Simulation summary

With DFT (r2SCAN), we obtain for monoclinic ordered Y₂Se₀.₅Te₂.₅ (C2/m) (+1.2% biaxial strain in the (010) plane) a longest distance from Se to its first shell of neighbours of 3.151 Å and a strain normal to the (010) plane of -0.568 %.
Calculations on orthorhombic GaAlSe₃ (Cmc2₁) (+1% uniaxial strain along [001]) with r2SCAN+D3(BJ) yield a longest distance from Se to its first shell of neighbours of 2.722 Å and a mean transverse strain of -0.145 %.
With r2SCAN+D3(BJ), we obtain for monoclinic Ti₂PtSe₆ (C2/m) (at 1.5 GPa) a longest distance from Se to its first shell of neighbours of 2.550 Å and a change in volume of -3.987 %.
With hybrid DFT (HSE06), we obtain for triclinic ordered InAl₀.₅Ga₀.₅Se₃ (P1) a longest distance from Se to its first shell of neighbours of 2.648 Å.
Calculations on orthorhombic Pb₂MgSe₃ (Immm) (+2% biaxial strain in the (001) plane) with hybrid DFT (HSE06) yield a longest distance from Se to its first shell of neighbours of 3.163 Å and a strain normal to the (001) plane of -1.310 %.
Calculations on Cu2GeSe3 (Fdd2) (at 2 GPa) with DFT (PBEsol) yield a longest distance from Se to its first shell of neighbours of 2.485 Å and a change in volume of -2.617 %.
Calculations on triclinic SeS (selenium monosulfide) (P1) (at 6 GPa) with HSE06+D3 yield a longest distance from Se to its first shell of neighbours of 2.376 Å and a change in volume of -28.14 %.
Calculations on orthorhombic tin monoselenide (Pnma) (+1.5% uniaxial strain along [001]) with r2SCAN+rVV10 yield a longest distance from Se to its first shell of neighbours of 2.768 Å and a mean transverse strain of -0.462 %.